{"compound": "GdPd2SiGe", "space_group": "Cmcm", "method": "r²SCAN", "energy of mixing from GdPd2Si2 and GdPd2Ge2 in the I4/mmm structure [meV/atom]": -4.151, "Poisson's ratio (Hill average)": 0.327, "longitudinal speed of sound in a polycrystal [km/s]": 4.715, "transverse speed of sound in a polycrystal [km/s]": 2.391, "elastic Debye temperature [K]": 305.8}